First-principles data

formula, space group, system, method, remark, result
epsilon-Ag3Sn, Pmmn, "(1 0 0) surface, t_film = 4.8 Å", DFT-PBEsol, -, mean distance to the nearest neighbour 2.914 Å; distance between the film's outermost nuclei 2.540 Å; shortest distance between two atoms 2.906 Å
Ti-Cd-Pb compound Ti2CdPb, Pmmm, -, DFT-PBE, -, density of states within about 0.4 eV of the Fermi level 0.921 states/eV per atom
LiNbO3-type zinc metastannate, R3c, -, rigid-ion Morse (force field), -, volume 11 Å³ per atom
TaNbCN, P3m1, "(11-20) surface, t_film = 4.5 Å", DFT-r2SCAN, -, work function 4.0 eV
ordered Ge0.3Si0.7, Cm, -, DFT-PBE, -, energy of formation 0.0 eV per atom
AuCuO4F2, C2, "2D sheet, N = 2 layers", DFT-HSE06, -, electron affinity 6.0 eV
ordered Si0.5Ge0.5, Pm, "neutral silicon-on-germanium antisite (site 1 of 4), 32-atom supercell, Ge-rich conditions", WC, doubtful: it includes the strain energy of another functional's geometry, defect formation energy 0.0 eV
In3GaAs2Sb2, Pm, -, DFT-PBEsol, -, lattice constant a 7.600 Å; lattice constant b 4.382 Å; lattice constant c 7.635 Å
ordered W0.8Mo0.2, R-3m, -, DFT-PBEsol, -, volume 16 Å³ per atom
zinc selenide, P4/nmm, "2D sheet, N = 2 layers", PBE+D3(BJ), -, mean distance to the nearest neighbour 2.519 Å; height between the outermost atoms 8.335 Å; mean spacing of the layers 5.319 Å
Ru-Co-Al compound RuCoAl2, P4/mmm, "(1 1 0) surface, t_film = 10.3 Å", DFT-PBE, doubtful: it includes the strain energy of another functional's geometry, surface energy 2.2 J/m²
lithium zinc chloride (Li6ZnCl8), Fm-3m, "neutral chlorine vacancy (6-fold site), 30-atom simulation cell, with respect to the elemental phases", DFT-PBEsol, -, defect formation energy 4.6 eV
Cd10SeSTe8, Pm, -, DFT-PBE, doubtful: it includes the strain energy of another functional's geometry, energy of mixing from Cd5STe4 and Cd5SeTe4 in the R3m structure -0.383 meV/atom
YGe2TaO8, I-4m2, -, MACE-MPA-0 (machine-learned potential), -, energy of formation -2.5 eV per atom
zinc silicon nitride, R3m, "(11-20) surface, t_film = 7.7 Å", PET-OMAD-S (machine-learned potential), -, surface energy 1.2 J/m²
L10 NiPd, P4/mmm, "(110) surface, 5.7 Å film", DFT-r2SCAN, -, density of states within about 0.2 eV of the Fermi level 1.183 states/eV per atom; spin polarisation near the Fermi level -77.51 %; largest spin moment on one atom 1.059 μB
scandium nickel tin telluride (Sc2Ni2SnTe), R3m, "neutral hydrogen interstitial, 24-atom simulation cell, with respect to the elemental phases", DFT-PBE, doubtful: it includes the strain energy of another functional's geometry, defect formation energy 0.6 eV
tantalum molybdenum sulfide (TaMoS4), P-6m2, "chlorine atom occupying a sulfur lattice site (next to 3 Mo), with 25% chlorine", DFT (LDA), -, density of states within about 0.4 eV of the Fermi level 0.679 states/eV per atom
NbSSe, R3m, "2D sheet, N = 2 layers", rev-vdW-DF2, -, cleavage energy 0.5 J/m²
Sc-Zr-Cu compound ScZrCu2, P4/mmm, "(1 1 0) surface, t_film = 4.5 Å", DFT-PBEsol, -, density of states within about 0.2 eV of the Fermi level 1.365 states/eV per atom
GeBiSbTe4, R3m, "sheet, 1 layer", optB88-vdW, -, electron affinity 4.4 eV
CSi5, P-6m2, "neutral silicon-on-carbon antisite, 36-atom simulation cell", DFT-PBEsol, -, density of states within about 0.4 eV of the Fermi level 0.148 states/eV per atom
Hf2N2O, C2/c, "(0 0 1) surface, t_film = 9.6 Å", LAK, doubtful: it includes the strain energy of another functional's geometry, surface energy 2.3 J/m²
Fe2PCl, P4mm, "sheet, 1 layer", rev-vdW-DF2, -, density of states within about 0.2 eV of the Fermi level 0.743 states/eV per atom; spin polarisation near the Fermi level -2.55 %; largest spin moment on one atom 2.182 μB
Nb2CrMnP2, Pmn21, -, DFT-PBEsol, -, net moment 0.5 μB per atom
bismuth iron ruthenium oxide (Bi2FeRuO6), R3, -, PET-OMat-S (machine-learned potential), -, elastic Debye temperature 281.1 K
HfTiZrSe4Te2, Cm, -, DFT (LDA), doubtful: it includes the strain energy of another functional's geometry, energy of formation -1.1 eV per atom
titanium niobium oxide (TiNbO4), P-421m, "neutral titanium vacancy, 24-atom simulation cell, with respect to the elemental phases", DFT (LDA), doubtful, defect formation energy 4.5 eV
ordered Sc0.8Al0.2N, Immm, "(0 1 0) surface, t_film = 4.4 Å", HSE03, -, electron affinity 2.3 eV
Hf3ZrMoWN6, R3, "neutral hafnium vacancy (site 2 of 3), 48-atom simulation cell", vdW-DF-C09, -, density of states within about 0.4 eV of the Fermi level 0.400 states/eV per atom
BAl2InSb2As2, Amm2, -, B3PW91, "doubtful: the run may have ended in a false, metastable or unconverged electronic or spin state", calculated band gap 0.2 eV
InAlPSb, P3m1, "magnesium atom occupying an aluminum lattice site, 1/9 substitution", DFT-PBEsol, -, lattice constant a 4.241 Å; lattice constant c 7.025 Å; mean distance from the doped site to its 4 nearest neighbours 2.672 Å; change in volume per atom 0.486 %